Relaxed structures from a DFT study of Al on Ga's site next to Zn on Ga's site in Ga2O3 (C2/m); on the Ga site with 4 O at a mean 1.84 Å and the Ga site with 6 O at a mean 2.00 Å

They can include metastable forms, forms that only their symmetry keeps from distorting, and reference structures, such as a clean host or a free molecule. Many lattices were held, and may come from another functional. Learned potentials proposed many of the starting structures, and made any amorphous part.

A supercell with the defect (1 Al, 66 Ga, 102 O and 1 Zn atoms, charge +1, net moment 2 μB), relaxed in HSE06:
170
Lattice="-3.3507 -4.5598 -11.2842 -1.3888 -12.1593 5.641 -10.8679 6.0797 -5.6454" pbc="T T T"
Ga -13.518 1.521 -15.268
O -13.065 -4.561 -13.502
O -13.051 -1.524 -13.492
O -13.059 1.523 -13.494
Ga -10.178 -3.043 -12.95
Ga -10.172 -0.014 -12.956
O -9.184 -1.527 -12.661
O -9.193 -4.559 -12.636
Ga -13.408 -6.082 -12.351
Ga -13.398 -3.046 -12.333
Ga -13.385 -0.003 -12.334
O -11.523 -6.089 -11.691
O -11.504 0 -11.651
O -5.393 -4.561 -11.635
O -11.506 -3.05 -11.639
O -13.581 -7.612 -10.945
O -7.452 -6.081 -10.899
O -13.573 -4.555 -10.936
O -7.442 -3.042 -10.917
O -13.55 -1.527 -10.916
Ga -11.689 -7.586 -10.264
Ga -11.684 -4.577 -10.254
Ga -11.675 -10.632 -10.247
Ga -5.556 -6.081 -10.232
Ga -5.556 -3.043 -10.23
Ga -11.669 -1.524 -10.239
Ga -11.674 1.52 -10.238
O -9.786 -7.606 -9.886
O -3.64 -6.077 -9.914
O -9.762 -1.525 -9.911
O -9.755 1.522 -9.93
O -9.777 -4.571 -9.847
Ga -8.776 -9.11 -9.605
Ga -8.789 -6.096 -9.598
Ga -8.781 -3.048 -9.627
Ga -8.776 -0.005 -9.629
O -12.031 -6.085 -9.155
O -12.03 -12.146 -9.087
O -12.004 -9.101 -9.071
O -5.898 -7.597 -9.073
O -5.907 -4.566 -9.066
O -12 -3.057 -9.066
O -5.904 -1.523 -9.08
O -12.01 0.001 -9.08
O -11.978 3.058 -9.091
O -8.318 -12.147 -7.854
O -8.328 -0.004 -7.853
O -8.386 -9.039 -7.808
O -8.426 -6.15 -7.791
O -8.361 -3.073 -7.838
Ga -5.438 -13.678 -7.302
Ga -5.427 -10.637 -7.302
Ga -11.602 -9.173 -7.302
Ga -5.415 -7.602 -7.308
Zn -11.719 -6.095 -7.327
Ga -5.401 -4.568 -7.308
Ga -11.624 -2.983 -7.294
Ga -5.441 -1.52 -7.307
Ga -11.565 0.016 -7.302
Ga -11.568 3.046 -7.304
O -4.449 -12.16 -7.02
O -10.572 -10.652 -7.015
O -4.439 -9.12 -7.015
O -4.426 -6.088 -7.011
O -4.45 -3.037 -7.015
O -10.581 -1.51 -7.01
O -10.576 1.53 -7.019
O -10.57 4.561 -7.034
O -10.529 -7.652 -6.835
O -10.594 -4.518 -6.82
Ga -8.662 -13.672 -6.693
Ga -8.656 -10.626 -6.698
Ga -8.578 -4.583 -6.665
Ga -2.55 -3.039 -6.688
Ga -8.664 -1.523 -6.693
Ga -8.669 1.523 -6.701
Al -8.573 -7.609 -6.617
O -6.778 -13.678 -6.009
O -6.776 -10.627 -6.014
O -12.918 -9.118 -6.016
O -6.778 -7.599 -6.035
O -6.743 -4.581 -6.007
O -6.78 -1.527 -6.013
O -6.79 1.528 -6.015
O -13.006 -6.082 -5.934
O -8.826 -12.149 -5.287
O -8.798 -9.068 -5.297
O -8.783 -6.138 -5.301
O -2.692 -4.56 -5.273
O -8.799 -3.051 -5.28
O -2.742 -1.544 -5.265
O -8.834 -0.003 -5.286
O -8.834 3.047 -5.29
Ga -6.941 -12.163 -4.598
Ga -6.915 -9.128 -4.59
Ga -13.118 -7.582 -4.615
Ga -6.899 -6.087 -4.578
Ga -6.929 -3.036 -4.584
Ga -6.955 0.004 -4.601
Ga -6.956 3.046 -4.598
O -11.11 -7.606 -4.495
O -11.098 -4.559 -4.512
O -5.032 -15.201 -4.275
O -5.031 -12.159 -4.273
O -5.016 -9.121 -4.272
O -5.005 -6.086 -4.267
O -5.033 -3.052 -4.258
O -11.158 -1.516 -4.288
O -5.051 0.002 -4.261
O -11.16 1.527 -4.275
Ga -4.04 -13.679 -3.983
Ga -4.03 -10.647 -3.979
Ga -10.142 -9.132 -4.01
Ga -4.021 -7.607 -3.974
Ga -10.136 -6.087 -4.037
Ga -4.025 -4.561 -3.972
Ga -10.154 -3.019 -4.01
Ga -4.069 -1.52 -3.966
Ga -10.174 0.008 -3.988
Ga -10.168 3.043 -3.981
O -7.291 -10.639 -3.443
O -7.263 -7.602 -3.442
O -7.281 -4.569 -3.439
O -7.282 -1.52 -3.442
O -7.29 1.523 -3.439
O -9.765 -6.078 -2.257
O -3.595 -13.679 -2.205
O -3.596 -10.639 -2.199
O -9.731 -9.102 -2.233
O -3.577 -7.603 -2.198
O -3.575 -4.556 -2.197
O -9.741 -3.059 -2.238
O -3.591 -1.515 -2.196
O -3.587 1.522 -2.204
Ga -6.837 -10.638 -1.667
Ga -6.824 -7.594 -1.664
Ga -6.82 -4.559 -1.662
Ga -6.818 -1.519 -1.673
O -5.853 -12.157 -1.371
O -5.853 -9.118 -1.375
O -5.833 -6.078 -1.371
O -11.964 -4.558 -1.398
O -5.837 -3.041 -1.365
Ga -10.058 -7.595 -1.054
Ga -10.063 -4.56 -1.054
Ga -3.953 -12.16 -1.044
Ga -3.954 -9.119 -1.043
Ga -3.923 -6.078 -1.042
Ga -3.928 -3.037 -1.036
Ga -3.931 0.004 -1.038
O -2.066 -9.116 -0.36
O -8.176 -7.582 -0.381
O -2.037 -6.077 -0.359
O -8.173 -4.564 -0.376
O -2.038 -3.033 -0.362
O -10.219 -6.071 0.349
O -4.137 -10.614 0.377
O -4.096 -7.595 0.369
O -4.092 -4.555 0.376
Ga -2.259 -10.656 1.027
Ga -2.202 -4.557 1.05
Ga -2.21 -7.596 1.054
O -6.441 -9.103 1.374
O -6.417 -6.066 1.383
Ga -5.469 -10.63 1.672
Ga -5.439 -7.592 1.659
O -2.487 -12.158 2.226
O -2.498 -9.139 2.196
O -2.55 -6.076 2.212
Ga -2.087 -12.158 4.007
